Crystal  Symmetry  Case  Functional  Theoretical widest gap near the Fermi level [eV]  Theoretical gap between filled and empty levels [eV]
MgCd3SeTe3  P3m1  neutral Te-on-Cd antisite (next to 1 Se and 3 Te), 32-atom cell  CAM-B3LYP  3.197  3.197